Within r2SCAN+rVV10, the (0 0 1) facet of Ni₂Mo (I4/mmm) (film thickness 16.1 Å) is found to have a calculated electronic band gap of 0.00 eV.

Within SCAN+rVV10, a sheet of GaGeSe (R-3m) (2 layers) is found to have an EA of 4.42 eV.

Within r2SCAN meta-GGA, Pt₃Ir (P4/nmm) (remark: doubtful: it includes the strain energy of another functional's geometry) is found to have an enthalpy of formation of 0.02 eV/atom.

Within DFT-LDA, a Lu dopant on a Sn site in stannite SnHgCu₂Te₄ (substituted fraction x = 1/4) (remark: doubtful: it includes the strain energy of another functional's geometry) is found to have a substitution energy E_sub of -1.46 eV.

An Ag dopant on a Ti site in MoSi2-type PdTi₂ (substituted fraction x = 1/18) was studied in r2SCAN+D3(BJ)+SOC (remark: doubtful: it includes the strain energy of another functional's geometry), where its substitution energy E_sub equals 1.35 eV.

AlTaF₅ (C2/m) was studied in r2SCAN meta-GGA, where its b equals 6.292 Å, its crystal density equals 5.915 g/cm³, its average nearest-neighbour interatomic distance equals 1.851 Å and its average distance between Ta and its 6 nearest neighbours equals 2.182 Å.

Within DFT-LDA, a Zn dopant on a Si site (site 1 of 2) in AgLaCaSi₃ (Fmmm) (substituted fraction x = 1/12) is found to have a density of states within about 0.4 eV of the Fermi energy of 0.357 states/eV per atom.

A neutral vacancy on the Cu sublattice (next to 2 Al, 4 Cu and 5 Pt) in Al₃Cu₃Pt₄ (P1) (30-atom cell, μi = μi(pure element)) was studied in DFT-LDA (remark: doubtful: it includes the strain energy of another functional's geometry), where its E_f equals 1.47 eV.

Al₆GaAg₂ (C2/m) was studied in PET-MAD-S 1.6 (machine-learned potential) (remark: doubtful), where its G_VRH equals 30.63 GPa, its modulus of elasticity (Hill average) equals 82.84 GPa, its Poisson's ratio (Hill) equals 0.352, its polycrystalline longitudinal sound velocity equals 5.139 km s⁻¹, its transverse elastic wave velocity in the polycrystal equals 2.453 km s⁻¹ and its Debye temperature from elastic constants equals 324.5 K.

A Ru dopant on a Rh site in PdRh₂ (I4/mmm) (substituted fraction x = 1/18) was studied in HSE06 hybrid DFT, where its substitution energy E_sub equals 0.02 eV.

A Pb dopant on a Sn site in SnHgLi₂Te₄ (I-42m) (substituted fraction x = 1/4) was studied in DFT (PBEsol), where its substitution energy E_sub equals 0.61 eV.

Within r2SCAN meta-GGA, Fe substituting for Cu (9-fold site) in Sc3Cu4Sn2 (P31m) (1 in 12) is found to have a density of states within about 0.4 eV of the Fermi energy of 0.574 states/eV per atom, a spin polarization near the Fermi level of -5.13 %, a net spin magnetization integrated over the cell of 2.822 Bohr magnetons and a largest local spin magnetic moment μ_spin of 2.914 Bohr magnetons.

Within PBEsol+DMFT, an Al dopant on a Co site in CoFe₇ (Pmmm) (substituted fraction x = 1/4) is found to have a maximum dynamically screened moment of a d shell in the paramagnetic state of 1.790 Bohr magnetons and a maximum instantaneous local moment of a d shell of 2.347 Bohr magnetons.

A Be dopant on a Ni site in CaF2-type nickel disilicide (substituted fraction x = 1/8) was studied in r2SCAN+rVV10 (remark: doubtful: it includes the strain energy of another functional's geometry), where its substitution energy E_sub equals 2.27 eV.

A Sn dopant on a Mo site in double perovskite MoYBa₂O₆ (substituted fraction x = 1/4) was studied in vdW-DF2 (remark: doubtful: it includes the strain energy of another functional's geometry), where its substitution energy E_sub equals 1.43 eV.

Within PET-MAD-S 1.6 (machine-learned potential), the neutral C interstitial in A15 Mo₃Ge (supercell of 32 atoms, under germanium-rich conditions) is found to have an E_f of 3.45 eV.

Within MACE-MPA-0 (machine-learned potential), Ni₃Pd₂ (R-3m) is found to have an enthalpy of formation of 0.07 eV/atom.

The (0 1 0) facet of RhScGe (Pnma) (film thickness 8.2 Å) was studied in HSE06 hybrid DFT, where its calculated electronic band gap equals 0.00 eV.

A Nb dopant on a Ta site in FeTa (Pm-3m) (substituted fraction x = 1/16) was studied in TM, where its density of states within about 0.4 eV of the Fermi energy equals 0.772 states/eV per atom, its spin polarization near the Fermi level equals 61.43 %, its net spin magnetization integrated over the cell equals 15.02 Bohr magnetons and its largest local spin magnetic moment μ_spin equals 1.242 Bohr magnetons.

A thin (11-20)-oriented layer of CuYP (roughly 8 angstroms thick, using the ordered phase's crystallographic axes, outermost copper atoms replaced by gold) was studied in DFT (PBEsol), where its vacuum work function equals 4.47 eV.

The (1 0 1) facet of Cu₂Ag₃ (P4/nmm) (film thickness 11.2 Å) was studied in r2SCAN+D3(BJ)-ATM, where its calculated electronic band gap equals 0.00 eV.

Within r2SCAN meta-GGA, a neutral Pt-on-Co antisite defect in SnPt₆Co (P4/mmm) (32-atom cell, μi = μi(pure element)) is found to have an E_f of 0.93 eV.

Within MACE-MPA-0 (machine-learned potential), Sn substituting for W (site 2 of 3) in TaW3N4 (Pmm2) (1 in 12) is found to have a substitution energy E_sub of 3.81 eV.

The (110) surface of Ru3RhAl4 (P4/mmm) (10.5 Å film) was studied in r2SCAN+SOC, where its vacuum work function equals 4.78 eV.

A neutral vacancy on the Ag sublattice (8-fold site) in Ag₄Sr (I4/mmm) (supercell of 25 atoms, under silver-rich conditions) was studied in r2SCAN meta-GGA, where its E_f equals 0.43 eV.

Within r2SCAN meta-GGA, Cd₆SeTe₅ (P1) is found to have a lattice constant a of 4.584 Å, a b of 7.508 Å and a cell parameter along the c axis of 12.12 Å.

Within DFT-LDA, the (010) surface of TiAl2 (Pmmn) (5.6 Å film) is found to have a density of states within about 0.2 eV of the Fermi energy of 0.975 states/eV per atom.

A Fe dopant on a Zn site (next to 3 Se and 1 Te) in Zn₅Se₄Te (Cm) (substituted fraction x = 1/15) was studied in r2SCAN meta-GGA, where its lattice constant a equals 7.038 Å, its b equals 20.38 Å, its cell parameter along the c axis equals 4.078 Å, its average distance from the dopant site to its 4 nearest neighbors equals 2.504 Å and its ΔV_atom/V_atom equals 0.067 %.

The (1 0 0) facet of TlLi₂AsS₄ (I-42m) (film thickness 6.6 Å) was studied in HSE06 hybrid DFT, where its ionization potential equals 6.56 eV.

Ga₄MoVZr (I-4m2) was studied in r2SCAN meta-GGA, where its enthalpy of formation equals -0.42 eV/atom.

A neutral P-on-As antisite defect (site 2 of 4) in Al₂PAs (R3m) (supercell size: 48 atoms) was studied in HSE06 hybrid DFT, where its calculated largest gap near EF equals 2.029 eV and its calculated gap between the highest occupied and lowest unoccupied levels equals 2.029 eV.

A Sn dopant on a Ru site (site 2 of 2) in 9R-barium ruthenium trioxide (substituted fraction x = 1/6) was studied in r2SCAN+rVV10 (remark: doubtful: it includes the strain energy of another functional's geometry), where its substitution energy E_sub equals -1.32 eV.